Calculated properties

formula	symmetry	functional	result
PrLuSe3	Cmcm	r2SCAN+rVV10	nearest neighbours (Lu–Se) 2.71 Å; nearest neighbours (Pr–Se) 2.93 Å
FeSb2O6	P42/mnm	r2SCAN+U	electrons per atom (filled shells, Fe 3d) 6.1; band centre from the Fermi level (filled shells, Fe 3d) -3.31 eV; electrons per atom (filled shells, Sb 5s) 0.7; band centre from the Fermi level (filled shells, Sb 5s) -10.32 eV; electrons per atom (filled shells, Sb 5p) 1.1; band centre from the Fermi level (filled shells, Sb 5p) -6.89 eV